La11Co4Ge6 [C2/m] by GGA-PBE => net magnetic moment μ 0.14 μ_B/atom
MnFeNi6 [P4/mmm], biaxial ε_∥ = -0.75%, (001) plane by GGA-PBE => lattice strain Δd/d_0 of the (001) planes 0.826 %
ordered In0.5Ga0.5As0.5Sb0.5 [Pm], shear strain of +3% between the [100] and [010] directions by GGA-PBE => strain energy per atom 2.117 meV/atom, shear stress component 0.787 GPa
rutile TiO2, biaxial ε_∥ = +1.2%, (001) plane by GGA-PBEsol => lowest zone-center optical phonon frequency (negative if imaginary) 27.29 1/cm, mean clamped-ion dielectric constant 7.891, static refractive index n(0) averaged over directions 2.809 [lab value: unstrained TiO2 (rutile, P42/mnm): electronic permittivity 7.37 (weighted mean over directions), refractive index 2.616 (at 589 nm, lower of two principal indices)]